Calculated properties

A neutral iron monovacancy (V_Fe) in Ba3Fe2O9Sc (space group P-3m1) (supercell size: 30 atoms, reference: pure elements) was studied in HSE06 (remark: doubtful: it includes the strain energy of another functional's geometry), where its defect formation enthalpy ΔHf equals 8.63 eV.
Within HSE06, InNi3 (space group P6_3/mmc) is found to have a D(E) averaged from about 0.4 eV below to about 0.4 eV above EF of 0.367 states/eV per atom, a spin polarization P close to the Fermi level of -34.78 % and a highest spin magnetic moment among all atomic sites of 0.671 μ_B.
Within PBEsol, neutral hafnium on the rhodium site (Hf_Rh) (14-fold site) in Ge2HfRh3 (space group P6_3/mmc) (36 atoms per supercell) is found to have a D(E) averaged from about 0.4 eV below to about 0.4 eV above EF of 0.414 states/eV per atom.
As3GaIn3N(010) (space group Cm) (film 10.1 angstroms in thickness) was studied in HSE12s, where its electron affinity χ equals 4.42 eV.